According to rev-vdW-DF2, the reaction Ru(C6H6)(tmm)* → Ru(CH2C(CH)CH2)(C6H6)* + H* on Ru(0001) precovered with 12.6 O per nm² (1.59 nm² cell, tmm: trimethylenemethane) (remark: this method missed its lab check on clean surfaces' barriers; includes a transfer of charge that depends on the cell, and is probably overstated; the barrier may be too low, as DFT didn't follow the whole path) has a barrier height from the adsorbed reactant to the transition state of 1.12 eV.

According to PBE0-D3(BJ)//ωB97X-D3(BJ), the gas-phase dissociative ionization e⁻ + Si(iBu)F3 → SiF3 + iBu⁺ (rearranged) + 2 e⁻ (remark: not checked against measurements) has a thermodynamic energy threshold E_thr at 0 K of 10.49 eV.

At the HSE06 on r2SCAN+rVV10 geometries level, Mg-substituted Pbca ZrO₂ (antipolar orthorhombic), Mg/(all cations) = 3.12%, compensating O vacancy site fraction = 1.56% (lattice-matched to the polar phase's (111) plane under 0% biaxial strain, own minimum-energy orientation, cation disorder from a single Zr₃₁MgO₆₃ SQS) (remark: not checked against measurements) shows a relative energy (polar Pca2_1 film = 0) of -2.8 meV per formula unit.

At the r2SCAN+rVV10 level, a surface O atom (bonded to Si, and to Zr of the adsorbate; 0.5 Å below the adsorbate-free surface's top heavy atom; one of 2 alike) beside the adsorbed product of the step O-H* + O-ZrCl3* → (O)2ZrCl2* + HCl (earlier: ZrCl4 binds at O-H and loses Cl as HCl) on OH-terminated amorphous SiO₂ (4.1 OH nm⁻²) (adsorbed at an areal density of 0.69/nm²) (remark: one small patch, and a learned potential made the glass; the surface is metastable, as it has a lower form; the product may have lower forms) shows a d(O–Si) of 1.62 Å and a length of the O-Zr bond to the adsorbed species of 1.91 Å.

According to r2SCAN+rVV10//rev-vdW-DF2, CH* on Al/Co-terminated CoAl(110) (slab cell with a surface area of 0.91 nm²) (remark: not checked against measurements; the slab's lower magnetic state isn't used) has a mean energy of formation per adsorbate from CH₄(g) and H₂(g) at 1.1 per nm² of 0.90 eV, a mean energy of formation per adsorbate from CH₄(g) and H₂(g) at 4.4 per nm² of 0.85 eV and a mean energy of formation per adsorbate from CH₄(g) and H₂(g) at 9.9 per nm² of 1.42 eV.

At the rev-vdW-DF2 level, CO adsorbed on Si-terminated Mo3Si(110) shows a change in zero-point energy upon adsorption of 0.07 eV, a net adsorbate charge (Bader partitioning of the electron density) of -0.33 e, a work-function difference between the surface with and without the adsorbate, one adsorbate per 1.35 nm² of 0.19 eV and a maximum harmonic vibrational wavenumber of the adsorbate of 1950 cm^-1.

According to ωB97M(2)//PBE0-D3(BJ), the gas-phase reaction P(OiPr)3 → P(OH)(OiPr)2 + propene (remark: not checked against measurements) has an enthalpy of activation at 298 K (one step) of 240.1 kJ mol⁻¹.

According to binary-encounter-Bethe (BEB) theory on Hartree-Fock orbitals with an ωB97M-V threshold, gaseous SiH(NSi2H6) (name: (disilylamido)hydridosilicon) (remark: not checked against measurements) has a total ionization cross section at an incident electron energy of 70 eV of 13.6 Å², a total ionization cross section at an incident electron energy of 100 eV of 12.7 Å², a total ionization cross section at an incident electron energy of 200 eV of 9.55 Å², a total ionization cross section at an incident electron energy of 500 eV of 5.36 Å² and a total ionization cross section at an incident electron energy of 1000 eV of 3.18 Å².

According to transition-state theory on r2SCAN+rVV10, the reaction HfCl4 → HfCl3* + Cl* at a full inhibitor layer of bis(dimethylamino)dimethylsilane (bound by SiMe2(NMe2)2 → SiC4H12N* + C2H6N*; 1.3 per nm²) on bare C54-TiSi2(001) (1.57 nm² cell, gas at 10 Pa) (remark: not checked against measurements; from a constrained structure, not a true saddle; other bonds change too; the rate leaves out the wait in a deeper state, so may be far too fast; the slab has a lower form; the top may be a constrained point on the way into the layer; with estimated vibrations) has a log₁₀ of the net reaction rate per surface site (s⁻¹) at 150 °C, side reactions ignored of 2.8, a log₁₀ of the net reaction rate per surface site (s⁻¹) at 250 °C, side reactions ignored of 2.2 and a log₁₀ of the net reaction rate per surface site (s⁻¹) at 350 °C, side reactions ignored of 1.8.

According to r2SCAN+rVV10 with PBEsol's Born charges and ε∞, a rutile (001) TiO₂/SiO₂ SL (3 and 1 cation planes in turn, stress-free, space group Amm2, the ideal rutile cell's axes a ≤ b, single domain at 0 K and fixed strain) (remark: this method missed its lab check; the cell is polar, so this may be a frozen ferroelectric's response; undoped rutile TiO2 comes out much too soft) has an isotropic average of the static dielectric tensor of 57.4, an out-of-plane εs of 83.1, a static dielectric constant along a of 44.6, a zero-frequency dielectric constant for E ∥ b of 44.6 and a static permittivity εc of 83.1.

At the LAK level, Cu2As in P4/nmm (r2SCAN structure) shows a ρ₀λ product along a (constant mean free path approximation) of 9.42 ×10⁻¹⁶ Ω m², a ρλ along the c axis at constant λ of 13.8 ×10⁻¹⁶ Ω m² and a resistivity times electron mean free path (same λ for all states, from the directional mean of the conductivity) of 10.5 ×10⁻¹⁶ Ω m².

At the DFT-r2SCAN level, the bcc V(110) / bcc Mo(110) junction (listed from the bottom up, strained by up to 2.8%, close-packed rows parallel) (remark: an idealized interface) shows a Bader charge transfer per unit area, bottom V (positive when this V donates electrons) of 3.9 e/nm² and a Bader charge transfer per unit area, top Mo (positive when this Mo donates electrons) of -3.9 e/nm².